r2SCAN with HSE06 band edges predicts that Mn on Cu's site in Ag3Cu3P2S8 [P1] (site 1a at 0.49 0.86 0.75) has a free-to-bound emission linewidth at 300 K (hole capture in charge state 0) of 0.36 eV. r2SCAN meta-GGA predicts that a single Si ↔ Zn site swap in Ca2LaSi4Zn4 [#71] (charge: 0) has a swap energy ΔE_swap for two nearby atoms of 0.02 eV. r2SCAN+rVV10 with HSE06 band edges gives the Vac_{Se} defect in Ag2CdSe4Si [#121] (at the chemical potential limit most favorable to the defect) a formation energy (charge +2, Fermi level at VBM) of 1.36 eV, a formation energy (charge +1, Fermi level at VBM) of 2.02 eV, a formation energy (charge 0, Fermi level at VBM) of 1.74 eV, a formation energy (charge -1, Fermi level at VBM) of 2.79 eV and a formation energy (charge -2, Fermi level at VBM) of 4.28 eV. r2SCAN meta-GGA predicts that the O4RuTi(100) surface [#65] (top layer O, then TiRuO2) has an on-site magnetic moment μ of the outermost Ru atoms of 0.84 μ_B.